[DFT (PBEsol)] Y₂CrMnO₆ (P2₁/c, no. 14), neutral Mn antisite on the Y site, supercell of 40 atoms (remark: not the ground state): total magnetization of the cell = 32 μ_B, largest local spin magnetic moment μ_spin = 4.148 μ_B
[r2SCAN meta-GGA] gallium sesquisulfide (#8), point defect Zn_Ga (site 4 of 4), site fraction 1/12 (remark: doubtful): total magnetization of the cell = 0.333 μ_B, largest local spin magnetic moment μ_spin = 0.054 μ_B
[r2SCAN meta-GGA] ordered PtS1.5Se0.5, vanadium on the Pt site (site 3 of 3) in a sheet, site fraction 1/12: total magnetization of the cell = 1 μ_B, largest local spin magnetic moment μ_spin = 1.103 μ_B
[mBJ] B8 magnesium telluride, point defect Ge_Te, site fraction 1/24: total magnetization of the cell = 2 μ_B, largest local spin magnetic moment μ_spin = 0.549 μ_B
[DFT (PBEsol)] ordered Hf0.5Zr0.5O2 (#115), point defect Ta_Hf, biaxial ε∥ = +1.2% on (001), 12.5% Ta: total magnetization of the cell = 0.923 μ_B
[r2SCAN meta-GGA] zinc blende beryllium selenide (#216), point defect Rh_Be, site fraction 1/27: total magnetization of the cell = 3 μ_B, largest local spin magnetic moment μ_spin = 1.624 μ_B
[r2SCAN meta-GGA] Hf4Ca4O11 (#6), point defect Nb_Hf (6-fold site), site fraction 1/8: total magnetization of the cell = 1 μ_B, largest local spin magnetic moment μ_spin = 0.516 μ_B
[DFT (PBEsol)] Bi2MnMgS4Cl2 (#12), point defect V_Cl×, 30 atoms/cell (remark: not the ground state): total magnetization of the cell = 14.05 μ_B, largest local spin magnetic moment μ_spin = 4.136 μ_B
[PBEsol+SOC] Al3Sc2YN6 (#164), point defect C_N (next to 6 Al), site fraction 1/24: total magnetization of the cell = 0.959 μ_B, largest local spin magnetic moment μ_spin = 0.253 μ_B, largest absolute orbital contribution to an atom's magnetic moment = 0.000 μ_B
[r2SCAN meta-GGA] Rb2Li2ZrTe4 (C2), neutral Li-on-Zr antisite, 36-atom cell: total magnetization of the cell = 1 μ_B, largest local spin magnetic moment μ_spin = 0.164 μ_B
[HSE06 hybrid DFT] Na2MnSnO4 (P2/m), neutral H interstitial, 32-atom cell: total magnetization of the cell = 19.58 μ_B, largest local spin magnetic moment μ_spin = 4.561 μ_B
[r2SCAN meta-GGA] BaRhF6 (R-3m), Cl substituting for F, 1 in 18: total magnetization of the cell = 3 μ_B, largest local spin magnetic moment μ_spin = 0.634 μ_B